Simulation summary

Within r²SCAN+rVV10//rev-vdW-DF2, NH$_{2}$NH on Ru(0001) + 1.3 chd/nm² precoverage (1.59 nm² cell, chd: 1,3-cyclohexadiene) (remark: the same calculation in rev-vdW-DF2 missed its lab check on clean surfaces; the search may have missed a lower arrangement of the layer; the clean surface's cell may differ in width) is found to have a change in adsorption energy from the clean surface (positive if weaker) of 0.27 eV.